compound, symmetry, system, functional, remark, result
triclinic CsVS3 (cesium vanadium sulfide), P-1, -, MACE-MPA-0 (machine-learned potential), doubtful: it relaxed to a cell whose proportions differ from the given one's by over 8%, VRH shear modulus G 8.62 GPa; VRH Young's modulus 22.83 GPa; Poisson's ratio (Hill) 0.325
Ca2CdAs2, Cmc21, "(100) surface, 8.6 Å film", HSE06, -, CBM depth below vacuum 3.25 eV
Th2Zn17-type Y2Co17, -, "V_Co^{×} (10-fold site), 38-atom cell", GGA-PBEsol, -, density of states within about 0.4 eV of the Fermi energy 1.134 states/eV per atom; spin polarization P close to the Fermi level -62.93 %; total spin moment per cell 48.75 μB; highest spin moment of any atom 1.705 μB
monoclinic Cs2PbZn2S4 (cesium lead zinc sulfide), C2/m, "Te_S (3-fold site), 1 in 12", GAM, -, computed width of the largest electronic gap close to EF 1.798 eV; computed energy of the lowest unoccupied state relative to the highest occupied state 1.798 eV
tetragonal At6 Rb2 Te1, I4/m, "At_Te^{×}, 36-atom cell", LDA, "doubtful: the moment doesn't fit the electron count, so bands are partly filled on this k-mesh", computed width of the largest electronic gap close to EF 0.462 eV; computed energy of the lowest unoccupied state relative to the highest occupied state 0.000 eV
tetragonal BaNi2SnSb (barium nickel tin antimonide), P4/nmm, "(100) surface, 6.8 Å film", r²SCAN, -, density of states within about 0.2 eV of the Fermi energy 0.810 states/eV per atom
orthorhombic Al2 In1 N1 P2, Imm2, "V_P^{×}, 30-atom cell", HSE06, -, computed width of the largest electronic gap close to EF 0.760 eV; computed energy of the lowest unoccupied state relative to the highest occupied state 0.507 eV; total spin moment per cell 1 μB; highest spin moment of any atom 0.114 μB
tetragonal Sr-Ag-Ga-Al compound Sr2Ag3GaAl4, P-4m2, "Zr_Sr, 12.5% Zr", r²SCAN, -, "a-axis length 4.391 Å; c 11.01 Å; ⟨dNN⟩ (dopant site, 16-fold coordination) 3.358 Å; relative change in volume per atom -2.364 %"
trigonal La-Pd-Tl compound LaPdTl, P31m, "N_i^{×}, 27-atom cell, from the pure elements", r2SCAN-L, doubtful: it includes the strain energy of another functional's geometry, formation energy E_f -0.75 eV
CaIr2RhAl4, R-3m, -, r2SCAN+SOC, doubtful: it includes the strain energy of another functional's geometry, formation energy -0.87 eV atom⁻¹
trigonal Sc6RuTe2 (scandium ruthenium telluride), P31m, "Hf_Sc (11-fold site), 1 in 18", r²SCAN, -, energy of substitution 0.77 eV
A15 Mo3Sn, Pm-3n, "La substituting for Mo, 16.7% La", HSEsol, -, density of states within about 0.4 eV of the Fermi energy 0.530 states/eV per atom